formula	space group	system	functional	remark	result
an interstitial O2 molecule in amorphous Ga-Zn oxide (Ga:Zn = 5:1)	-	at a site beside a void where it rests at charge 0 as a triplet O2 molecule, with O bonded to no metal, and O bonded to no metal	HSE06 (relaxed in HSE06)	a learned potential made the glass; not checked against measurements, and a related check on crystals missed; one site in one model	E_c − ε(0/1−) 0.83 eV; E_c − ε(1−/2−) 1.12 eV
Mg-Nb co-doped m-HfO2 (P21/c), 6.25 cat% Mg and 12.5 cat% Nb	-	no applied stress, one SQS realization with cell contents Hf26Nb4Mg2O64	GGA-PBEsol	-	mean strain-clamped static permittivity, electronic plus ionic 19.7; lowest principal clamped static permittivity ε^S 16.1; median principal value of the static relative permittivity tensor, constant strain 20.4; maximum principal value of the clamped static dielectric tensor (constant strain) 22.6
ordered Hf0.5Zr0.5O2	Pc, monoclinic	silicon replacing hafnium neighboring a vacancy on the oxygen sublattice, O site, CN = 2 Hf + 1 Zr, ⟨d⟩ = 2.11 Å, M = 0 μB (q = 0) and 1 μB (q = -1), metastable geometry for q = 0	DD-r²SCAN	one vibration describes it poorly; the host also self-traps holes; such values missed their lab check	luminescence band width at 0 K for capture of a hole by the defect with charge -1 0.41 eV
[Fe(C3H2O4)3]3- in aqueous media	-	octahedral, sextet, ligand bound by 6 carboxyl O; ligand, in any protonation state: malonate	B3LYP-D4/C-PCM with no outer waters	-	ZPE 427.2 kJ mol⁻¹; number of atoms coordinated to Fe 6
SiGe (F-43m) with Zn on 6.25% of the Si sites (1.5×10²¹ cm⁻³)	-	ordered alloy, periodic array of neutral dopants, at the undoped r2SCAN lattice, no spin-orbit coupling	TASK on r²SCAN geometries	not checked against measurements	number of free holes per dopant atom 2
amorphous GaZnO_x (Ga/Zn = 1/1)	-	Ga atom (bonded to 4 O; 3.16 Å from the defect) at an O vacancy holding one H (charge +1; as H on metal; the missing O was bonded to 2 Ga and 1 Zn; nearest metals Ga at 1.5 Å, Ga at 2.1 Å, Zn at 2.3 Å, Ga at 3.3 Å and Ga at 3.4 Å)	HSE06 on r²SCAN geometries	such values missed their lab check; a learned potential made the glass	⁷¹Ga NMR quadrupolar coupling parameter C_Q 17.1 MHz
an As vacancy with added F near the interface of Al2O3 on As-terminated In0.5Ga0.5As(001)	-	1.1 Å into the In0.5Ga0.5As from interface 1, the upper As-terminated (001) face of In0.5Ga0.5As against Al2O3	r²SCAN	one site in one model; not checked against measurements	ΔE_rxn for passivation at E_F = (E_C + E_V)/2 of In0.5Ga0.5As (molecular F2 reservoir, negative = exothermic) -4.84 eV; ΔE_pass for HF → 1/2 H2 passivation (exothermic < 0), E_F at midgap of In0.5Ga0.5As -2.03 eV
vacancy-compensated Sr-doped Pca2₁ Hf0.5Zr0.5O2, Sr on 3.12% of cation sites and vacancies on 1.56% of O sites	-	(001) thin film, in-plane biaxial strain 0%, one Zr16Hf15SrO63 quasirandom supercell, homogeneous ferroelectric switching with the path passing through the tetragonal polymorph	GGA-PBEsol	not checked against measurements	energy barrier for polarization reversal 55.0 meV per formula unit; energy offset of the reversed-polarization state from the starting state, without dopant migration 26.0 meV per formula unit; half of the polarisation reversal 2P_s along the c-axis 49.2 μC cm⁻²
non-crystalline In–Ga–Zn oxide with [In]:[Ga]:[Zn] = 4:1:1	-	O atom (bonded to 2 In and 1 Zn; 3.68 Å from the defect) at interstitial H (charge +1; as a hydroxyl; nearest metals In at 2.6 Å, In at 2.7 Å, In at 2.7 Å, In at 3.0 Å and In at 3.1 Å)	r²SCAN	such values missed their lab check; a learned potential made the glass; the sign means little, as η is near 1	oxygen-17 quadrupolar coupling C_Q 5.01 MHz; EFG asymmetry parameter η 0.95
amorphous InGaZnO4 with 6.9 OH/nm²	-	gain peak (mostly the symmetric C-H stretch of CH2 bonded to C and Zn) in the infrared difference spectrum (after less before, reacting groups only, field normal to the surface, 20 cm-1 line width) of the step O-H* + ZnEt2 → O-ZnEt* + C2H6, computational cell 1.2 nm² in area	r²SCAN+rVV10	not checked against measurements; one small patch, and a learned potential made the glass; noisy force constants; the product may have lower forms	gain in integrated IR intensity per cell, taken as that of one line of matching height 11 km/mol
HF-assisted Si-O hydrolysis step in aqueous etching of SiO2 (modeled by the Si(OH)2F-OSi(OH)3 cluster)	-	associative pathway, 3 additional explicit waters, etchant concentration 1 mol/L	r²SCAN-D4/SMD//B3LYP-D4	this method missed its lab check; the change with temperature is unreliable	log10 of the Eyring rate constant per bond (s⁻¹) at 80 °C and 1 M etchant 3.7
Ru(0001)-(1×1)-H with H in all fcc hollows	-	C atom (in C8H22N2Si; bonded to 3 H and C; C-C 1.52 Å; one of 5 alike) of reacted SiH2(NHtBu)2 (turned into C8H23N2Si (with H from the slab, on Ru)), surface coverage 0.63 nm⁻²	PBEsol ΔSCF on r²SCAN+rVV10 geometries	its lab check passed, but had no case like this; other products may be lower; the hole is probably overscreened in this small cell	binding energy of the C 1s photoemission line (zero at the Fermi level, calibrated using one measured line) 285.27 eV
post-reaction complex for the gas-phase ligand metathesis ZrH2F2 + SiH4 → ZrH3F + SiH3F	-	in the singlet electronic state	ωB97X-D3(BJ)	-	molar entropy at 298 K and 1 bar referenced to the isolated reactants -123.6 J/(mol K); Hirshfeld partial charge summed over the first reactant's atoms -0.09 e
amorphous In2O3	-	In atom (bonded to 5 O and 1 H; to 6 O without the defect; 2.28 Å from the defect) at an O vacancy holding one H (charge +1; as H on metal; the missing O was bonded to 4 In; nearest metals In at 2.2 Å, In at 2.3 Å, In at 2.3 Å, In at 2.6 Å and In at 3.9 Å)	LAK on r²SCAN geometries	such values missed their lab check, which had only other elements; a learned potential made the glass	¹¹⁵In NQCC (C_Q) -218 MHz
one Br atom on a free-standing graphene sheet with a 21.8° pentagon–heptagon tilt boundary	-	at its landing site	RPBE-D3(0) on r²SCAN+rVV10 geometries	the spin state depends on the k-mesh	M_tot (spin) 0.93 μ_B
gaseous Hf(NH2)(NMe2)3	-	name: amidotris(dimethylamido)hafnium	G0W0@ωB97X-D3(BJ)//ωB97X-D3(BJ)	not checked against measurements	IE of occupied level 19, numbered from the top with degenerate levels merged 39.2 eV
cubic sodium chloride (NaCl)	Fm-3m, cubic	tensile axis ∥ [111], all other σ_ij = 0	RPBE	past the first instability in r2SCAN	σ_true (tension, ε = 22.5%) 6.68 GPa; σ_true (tension, ε = 25%) 7.24 GPa; σ_true (tension, ε = 27.5%) 7.75 GPa; σ_true (tension, ε = 30%) 8.19 GPa; σ_true (tension, ε = 32.5%) 8.57 GPa; σ_true (tension, ε = 35%) 8.89 GPa
gaseous Rh(NMe2)3	-	name: tris(dimethylamido)rhodium	binary-encounter-Bethe (BEB) theory on G0W0 levels//ωB97X-D3(BJ)	not checked against measurements	Maxwellian EII rate coefficient at kT_e = 2 eV 2.3e-15 m³/s; Maxwellian EII rate coefficient at kT_e = 3 eV 1.3e-14 m³/s; Maxwellian EII rate coefficient at kT_e = 5 eV 6.2e-14 m³/s; Maxwellian EII rate coefficient at kT_e = 10 eV 2.7e-13 m³/s
Σ7 (0001) twist grain boundary in hcp Hf	-	-	r²SCAN + Landauer transport	this method missed its lab check; may include another fault beside the boundary	ASR (area-specific resistance) 2.40 fΩ m²; mean reflection coefficient for electrons 58.1 %; Landauer conductance per unit cross-sectional area 0.2416 ×10¹⁵ S/m²
monoclinic zirconia (ZrO2)	P21/c, monoclinic	baddeleyite, a < b < c, β = 99°, uniaxial tensile stress along [100]	r²SCAN	not checked against measurements; the functionals may not fail in the same way; the crystal gives way abruptly	engineering strain corresponding to the ideal tensile strength 12.2 %
amorphous In-Ga-Zn oxide (In:Ga:Zn = 2:1:3)	-	Zn atom (bonded to 4 O; 3.76 Å from the defect) at an O vacancy holding one H (charge -1; as H on metal; the missing O was bonded to 3 In; nearest metals In at 2.1 Å, In at 2.6 Å, In at 2.6 Å, Ga at 2.6 Å and Ga at 3.1 Å)	r²SCAN	not checked against measurements; a learned potential made the glass; the structure isn't a minimum in HSE06; it may ionize in a larger cell; metals trap two of the electrons, and in HSE06 such forms are almost never as stable as charge +1; without the cell's charged background, about 0.2 eV higher per unit of positive charge; with the core hole its sign may differ	initial-state contribution to the Zn 1s binding energy shift from the average over Zn atoms in the defect-free film 0.05 eV; Zn 1s BE shift (initial state only, same atom, defective minus pristine) 0.05 eV
hexagonal titanium diboride (TiB2)	P6/mmm, hexagonal	magnesium diffusion by exchange with a vacancy, substitutional on the Ti site, paired with a Ti vacancy, chemical potentials limited by the elemental phases or spontaneous vacancy formation, competing compounds neglected	optB86b-vdW on r²SCAN geometries	the same calculation in r2SCAN missed its lab check; may not be converged with the cell's size; diffusion in real samples may be far faster	activation energy of diffusion with equilibrium vacancies, Ti-rich 11.06 eV; activation energy of diffusion with equilibrium vacancies, B-rich 7.77 eV
single Hf atom on freestanding 1T-HfS2 monolayer with two S vacancies at nearest sites on opposite faces	-	-	rev-vdW-DF2 on r²SCAN+rVV10 geometries	the same calculation in r2SCAN+rVV10 missed its lab check	energy at the penetration transition state, referenced to the free atom -3.73 eV; energy relative to an adatom on the pristine sheet at the transition state for passing through 1.18 eV
beta-silicon nitride	P63/m, hexagonal	vanadium replacing silicon, charge 0, spin 1/2, about Cs symmetry, nucleus: Si with 4 N at 1.72 to 1.74 Å, 3.05 Å from the atom with the most spin, mean of 2 alike	PBEsol on HSE06 geometries	the isotropic part lacks core polarization	A_iso(²⁹Si) -27.6 MHz; ²⁹Si anisotropic hyperfine parameter b (with A∥ = a + 2b) -1.18 MHz